Simulation summary

With DFT (LDA), we obtain for a neutral O vacancy (2-fold site) in a sheet of MgH4ZnO4 (20-atom cell) (remark: doubtful) an ionization energy of 4.42 eV.
Calculations on a (001) film of PbS (about 12 Å thick, with Cd for the outermost Pb) with optB86b-vdW yield an electron affinity of 4.88 eV.
Calculations on neutral antisite Li on the S sublattice (site 1 of 2) in orthorhombic LiGaS$_2$ (32 atoms/cell) with DFT (r2SCAN) yield a mean outward shift of the defect site's first shell of neighbours of 0.359 Å and a largest shift of a host atom of 2.237 Å.
Calculations on Hf$_4$C$_3$N [R-3m, rhombohedral] with DFT (LDA) yield a density of states within about 0.2 eV of the Fermi level of 0.153 states/eV per atom.
Calculations on IrCu$_2$Al$_3$ [Cmmm, orthorhombic] with rSCAN yield a density of states within about 0.4 eV of the Fermi level of 0.234 states/eV per atom.
With DFT (LDA), we obtain for Cs$_2$SiCl$_2$F$_4$ [I4/mmm, tetragonal] an electron effective mass of 0.48 electron masses.
Calculations on Cd$_2$SeTe [P3m1, trigonal] with Stillinger-Weber (force field) yield a volume of 30.7 Å³ per atom.
With DFT (LDA), we obtain for the (010) surface of RuRhCoAl3 [Amm2] (10.3 Å film) (remark: doubtful: it includes the strain energy of another functional's geometry) a surface energy of 2.59 J/m².
With DFT (r2SCAN), we obtain for CdMgZnO$_3$ [P1, triclinic] a formation energy of -1.89 eV per atom.
Calculations on FeCo$_3$B$_2$ [Fmm2, orthorhombic] with DFT (PBE) yield a density of states within about 0.2 eV of the Fermi level of 0.963 states/eV per atom, a spin polarisation near the Fermi level of -49.72 % and a largest spin moment on one atom of 2.113 μB.
With hybrid DFT (HSE06), we obtain for the (100) surface of Mg5S4Te [I-4m2] (4.1 Å film) an electron affinity of 2.93 eV.
With RPBE+D3, we obtain for a B4 MgSe(10-10) slab (film thickness 11.0 Å) an electron affinity of 3.52 eV.